crystal & symmetry & method & remark & result \\
\hline
Ni2CoSe4 & C2/m & r2SCAN & - & Co quadrupolar coupling constant CQ (absolute value) 8.63 MHz; highest pure quadrupole resonance frequency of cobalt 1.73 MHz \\
Sc2MgRh5Si2 & P4/mbm & r2SCAN & - & EFG asymmetry parameter η at the Si site 0.49 \\
Sr3Y3MgS8 & R-3m & r²SCAN+rVV10 & metallic, and in good metals electrons carry most of the heat & Pugh's ratio B/G 1.64; speed of sound (longitudinal) 5.76 km/s; transverse speed of sound 3.34 km/s; mean sound speed 3.71 km/s; Debye temperature θD 379 K; glass limit of κ_lat 0.82 W/mK \\
La4Bi2AsN2 & C2/m & r²SCAN+rVV10 & - & average Bader charge of La 1.70 e; average Bader charge of Bi -0.91 e; average Bader charge of As -1.66 e; average Bader charge of N -1.66 e \\
UNp2Pu3N6 & C2/m & r2SCAN & - & magnetization M 0.0 μB/atom \\
YPdAu4 & R3m & r2SCAN & - & volume 19 Å³ per atom \\
GaSnO2F & P4mm & r2SCAN & - & calculated E_gap 2.6 eV \\
Mo4MnSiB2 & I4/mcm & r2SCAN & - & E_form -0.5 eV per atom \\
SrCdGeSe4 & Ama2 & r²SCAN+rVV10 & - & energy above the convex hull 0.0 meV atom⁻¹; cohesive energy Ec 3.65 eV per atom; mass per unit volume 5.05 g/cc \\
Rb2GdDyO4 & P-3m1 & r2SCAN & - & E_form -2.9 eV per atom \\
CuNi3O6 & Cmmm & r²SCAN+U & - & μ_Cu 0.08 μB \\
Pd6P & P2_1/c & r2SCAN & - & Vzz(P) -2.08 ×10²¹ V/m²; EFG asymmetry parameter η at the P site 0.81 \\